{"formula": "Zn+Ge co-substituted GaN in the zinc blende structure (cation site fractions: Zn 12.5%, Ge 12.5%)", "case": "unstressed, disorder represented by a single Ga36Zn6Ge6N48 quasirandom cell", "xc": "r2SCAN+rVV10", "remark": "not checked against measurements", "cell length a [Å]": 4.492}
{"formula": "amorphous H12Si108 (a-Si:H, 10 at.% H)", "case": "reaction Si-H + NH3 → Si-NH2 + H2 of one molecule with one Si-H bond, one 1.5 Å Si–H bond picked for a low transition state, attacked Si bonded to H at 1.50 Å and Si at 2.35, 2.36 and 2.38 Å, leaving H bonded to 1 Si", "xc": "transition-state theory on r2SCAN+rVV10", "remark": "not checked against measurements; a learned potential made the glass; other bonds change too; the highest of 2 saddles; includes the molecule's move from another atom, where it may react more easily; rough, as the saddle's unstable mode wasn't resolved; no tunnelling or back reaction", "log10(A/s⁻¹) at 25 °C (ZPE term included in A)": 12.5, "log10 of the rate constant in s⁻¹ from the pre-reaction complex at 400 °C": -2.4, "log10(A/s⁻¹) at 400 °C (ZPE term included in A)": 12.3, "log10 of the rate constant in s⁻¹ from the pre-reaction complex at 900 °C": 3.8, "log10(A/s⁻¹) at 900 °C (ZPE term included in A)": 12.2}
{"formula": "the reaction Ti(N(CH3)2)2Cl2(g) + 2 Al(CH3)3(g) + 3/2 H2(g) → TiAl(s) + Al(CH3)Cl2(g) + 2 CH3NCH2(g) + 5 CH4(g)", "xc": "rev-vdW-DF2", "remark": "this method missed its lab check, putting depositions too far uphill", "ZPE-uncorrected reaction energy (electronic energies only) [eV]": -0.21, "Gibbs reaction energy at 200 °C, all gases at 1 bar each [eV]": -1.93, "Gibbs reaction energy at 300 °C, all gases at 1 bar each [eV]": -2.30, "Gibbs reaction energy at 400 °C, all gases at 1 bar each [eV]": -2.66}
{"formula": "IrSi", "sg": "Pnma", "case": "interstitial Pd", "xc": "r2SCAN", "remark": "not checked against measurements; it pushes an atom of Ir off its site", "solution energy of Pd relative to bulk Pd [eV]": 1.83}
{"formula": "otherwise H-saturated Ge(001)(2×1)", "case": "reaction NH3(g) → NH2* + H* (dissociative adsorption; NH2 goes to the Ge atom and H to the Sn atom) at the two atoms of one dimer (bare Ge and bare Sn), 2.56 nm² surface cell", "xc": "RPBE//r2SCAN+rVV10", "remark": "r2SCAN+rVV10 missed its lab check on barriers", "ΔE‡ (from the adsorbed state) [eV]": 1.68, "transition-state energy relative to the separated reactants [eV]": 1.04, "reverse barrier [eV]": 1.11}
{"formula": "a Ge dangling bond (backed by two Ge and one Si) near the interface of SiO2 on relaxed Si0.25Ge0.75(001)", "case": "0.5 Å into the Si0.25Ge0.75 from interface 2, total charge 0, reaction: Ge• + HCl → Ge-Cl + H", "xc": "r2SCAN", "remark": "one path at one site in one model; the released atom ends up bonded, not free; more than one step, with one saddle converged; not checked against measurements", "reverse barrier [eV]": 0.99}
{"formula": "CH3CH2CH2C adsorbed on Al/Ru-terminated RuAl(110)", "xc": "rev-vdW-DF2", "remark": "this method missed its lab check", "formation energy ΔEf with respect to gaseous CH4 and H2 [eV]": 2.07}
{"formula": "molybdenum silicide (MoSi2)", "sg": "I4/mmm", "case": "substitutional potassium on the molybdenum site", "xc": "PBEsol on r2SCAN geometries", "remark": "not checked against measurements; may not be converged with the cell's size", "dissolution energy of K with elemental bulk K and Mo as reference states [eV]": 8.42}
{"formula": "non-crystalline In–Ga–Zn oxide with [In]:[Ga]:[Zn] = 2:3:1", "case": "Ga atom (neighbours O at 1.85, 1.87, 2.15 and 2.16 Å; H at 1.58 Å; nearest metal In at 3.29 Å; 1.58 Å from the defect) at an O vacancy holding two H (charge +2; as one H on metal and a hydroxyl; the missing O was bonded to 2 In and 2 Ga; nearest metals Ga at 1.9 Å, Ga at 2.4 Å, In at 2.5 Å, In at 3.0 Å and In at 3.4 Å)", "xc": "LAK on r2SCAN geometries", "remark": "such values missed their lab check; a learned potential made the glass; the sign means little, as η is near 1", "⁷¹Ga quadrupole coupling C_Q (eQV_zz/h) [MHz]": 28.0, "asymmetry parameter η of the electric field gradient tensor": 0.97}
{"formula": "atomic N overlayer on ScSi(010) with Sc termination", "case": "axes c < a < b, 5.2 N atoms/nm²", "xc": "RPBE on rescaled rev-vdW-DF2 geometries", "remark": "the same calculation in rev-vdW-DF2 missed its lab check on pure metals", "⟨E_ads⟩ per N, reference NH3(g) − 3/2 H2(g), negative if exothermic [eV]": 0.24}
{"formula": "O at an interstitial site in a-InGaZnO4", "case": "at a site where it rests at charge 0 as a peroxide ion, with O bonded to Ga at 2.00 Å, Zn at 2.28 Å, and O bonded to Ga at 1.93 Å, Zn at 2.14 Å, In at 2.43 Å", "xc": "HISS", "remark": "a learned potential made the glass; not checked against measurements, and a related check on crystals missed; a single hole may be bound too weakly; one site in one model", "correlation energy U [eV]": -0.53}
{"formula": "the reaction HCOOH* → CHOH* + O* on Mo(321) precovered with 2.7 CH2CHCH2 per nm²", "case": "1.11 nm² cell", "xc": "rev-vdW-DF2", "length of the breaking O-C bond in the transition state [Å]": 1.79, "magnitude of the imaginary frequency at the transition state in the rigid-slab approximation [cm^-1]": 485, "net Bader charge of the adsorbate at the transition state [e]": -1.24, "zero-point energy correction to the forward activation energy [eV]": -0.03}
{"formula": "clean C54 TiSi2(001) surface", "case": "C atom (bonded to O and Mo; one of 3 alike) of intact adsorbed Mo(CO)6, adsorbed at an areal density of 0.64/nm²", "xc": "r2SCAN on r2SCAN+rVV10 geometries", "remark": "the thin slab distorts; the surface is metastable, as it has a lower form; at best metastable, as a reacted form is lower", "ground-state q_Bader(C) [e]": 0.89, "final-state Bader charge of C, including the core-hole charge [e]": 0.26, "Bader electrons gained by the adsorbate upon core-hole creation (overestimates the charge transfer)": 0.86, "CLS_max − CLS_min for C 1s over like atoms (initial state) [eV]": 0.34}
{"formula": "SiO2 on (001) silicon", "case": "regular Si-Si bond with added 2 H (charge 0; 1.2 Å into the amorphous SiO2 from the interface; nearest its centre are Si at 1.2 Å, H at 1.3 Å and O at 1.5 Å) in a stack", "xc": "PBEsol on HSE06 geometries", "remark": "atoms' shifts narrowly missed their lab check; one small model of the interface", "initial-state Si 2p BE with the defect minus that without it, for one atom 1.2 Å from the defect center [eV]": -0.26, "initial-state O 1s BE with the defect minus that without it, for one atom 1.5 Å from the defect center [eV]": -0.12, "initial-state O 1s BE with the defect minus that without it, for one atom 1.6 Å from the defect center [eV]": -0.05, "initial-state O 1s BE with the defect minus that without it, for one atom 2.0 Å from the defect center [eV]": -0.04, "initial-state Si 2p BE with the defect minus that without it, for one atom 2.6 Å from the defect center [eV]": -0.22, "initial-state Si 2p BE with the defect minus that without it, for one atom 2.8 Å from the defect center [eV]": -0.01}
{"formula": "reaction tmm* → CH2C(CH)CH2* + H* on Hf/N-terminated HfN(100)", "case": "tmm: trimethylenemethane", "xc": "rev-vdW-DF2", "length of the breaking C-H bond in the transition state [Å]": 1.94, "magnitude of the imaginary frequency at the transition state in the rigid-slab approximation [cm^-1]": 747, "net Bader charge of the adsorbate at the transition state [e]": -1.64, "zero-point energy correction to the forward activation energy [eV]": -0.17}
{"formula": "wurtzite AlN with Ca on 16.7% of the cation sites and Si on 16.7% of the cation sites", "case": "(0001) film at +3% biaxial strain, one quasi-random Al32Ca8Si8N48 cell, uniform polarization reversal through the layered hexagonal structure", "xc": "HSE06 on r2SCAN+rVV10 geometries", "theoretical electronic band gap (at the transition state) [eV]": 3.6}
{"formula": "carbon dangling bond (three silicon neighbors) with added hydrogen near the interface between Al2O3 and the (0001) face of 4H-SiC", "case": "distance from interface 2 1.0 Å, within 4H-SiC, (000-1) C-face in contact with Al2O3", "xc": "HSE06", "remark": "one site in one model", "net spin magnetic moment in charge state 0 [μB]": 0.00}
{"formula": "α-cristobalite SiO2(101) with 4.9 single silanols per nm²", "case": "Cl atom (in C3H9ClSbSiTe; bonded to Sb) of the adsorbed product of the step O-SbCl2* + Te(SiMe3)2 → O-SbCl(Te(SiMe3))* + SiMe3Cl (earlier: SbCl3 binds at O-H and loses Cl as HCl), coverage 0.61 per nm²", "xc": "r2SCAN on r2SCAN+rVV10 geometries", "remark": "the product may have lower forms; less sure, as electrons probably drifted into a level that the hole pulls down", "final-state Bader charge of Cl, including the core-hole charge [e]": 0.07, "Bader electrons gained by the adsorbate upon core-hole creation (overestimates the charge transfer)": 0.14}
{"formula": "gaseous AlMe(OiPr)", "case": "name: isopropoxo(methyl)aluminium", "xc": "binary-encounter-Bethe (BEB) theory on G0W0 levels//ωB97X-D3(BJ)", "remark": "not checked against measurements", "electron-impact TICS at 8 eV [Å²]": 0.0788, "electron-impact TICS at 10 eV [Å²]": 0.435, "electron-impact TICS at 12 eV [Å²]": 1.05, "electron-impact TICS at 15 eV [Å²]": 2.83, "electron-impact TICS at 20 eV [Å²]": 6.77, "electron-impact TICS at 30 eV [Å²]": 12.2}
{"formula": "amorphous AlN", "case": "reaction Al-N + H2S → Al-SH + H-N of one molecule with one Al-N bond, at one 1.84 Å bond picked for a low transition state, with the attacked Al bonded to 4 N, and the leaving N to 4 Al at angles of 87°, 119° and 125° to the bond", "xc": "r2SCAN+rVV10", "remark": "not checked against measurements; a learned potential made the glass; other bonds change too; the search is unsure in glasses with a metal", "energy of the pre-reaction complex relative to the gas-phase molecule and the bare glass [eV]": 1.28}
{"formula": "outward migration of hydrogen at Ir(111)", "case": "initial state: most stable site 2.15–4.3 Å deep, final state: most stable subsurface site down to 2.15 Å, moving atom: the most weakly adsorbed of 6 H per cell (10.3 nm⁻²), others remain adsorbed", "xc": "r2SCAN+rVV10 on rescaled rev-vdW-DF2 geometries", "remark": "not checked against measurements; not the effective barrier, as the route passes a lower minimum that would trap the atom", "energy of the saddle point relative to the starting site, without zero-point energy [eV]": 0.29}
{"formula": "near-interface Ga dangling bond with three N back-bonds at SiO2 on both polar faces of GaN", "case": "0.7 Å into the GaN from interface 1, the Ga face, (0001), of GaN against SiO2, total charge 0, reaction: among the atoms of Ga-H + HF, a step that breaks Ga-H and F-H and forms Ga-F, Ga-H and H-H", "xc": "r2SCAN+rVV10", "remark": "one path at one site in one model; an end point may not be fully relaxed; the path dips below its start; the path dips below its end; not checked against measurements", "energy difference between final and initial states, E_f − Ei [eV]": 0.08}
{"formula": "H-capped Si0.5Ge0.5(100)-(2×1) surface (one H per dimer atom) to which 6.5 O per nm² have been added", "case": "recoil ejection of O from the surface, outward normal impulse on the oxygen atom, bound to the surface via 2 silicon neighbors and recessed 1.21 Å from the highest atom, recoil energy 12.02 eV, one trajectory in a 1.22 nm² cell at 0 K", "xc": "r2SCAN molecular dynamics", "F_restoring on O at t = 71.88 fs [eV/Å]": 0.25, "F_restoring on O at t = 99.82 fs [eV/Å]": 0.11}
{"formula": "S-adsorbed Ru(10-10) (θ = 17.4 S/nm², initially adsorbate-free surface)", "case": "0.92 nm² surface cell", "xc": "r2SCAN+rVV10", "remark": "a rebuilt layer, which a real surface needn't reach; from a provisional projection; r2SCAN+rVV10's magnetism here may be an artefact", "bond-averaged S-Ru ICOHP for added S atoms with Ru coordination number 2 [eV]": -4.46, "mean ICOBI per S–Ru bond, added S with 2 Ru neighbours": 0.82}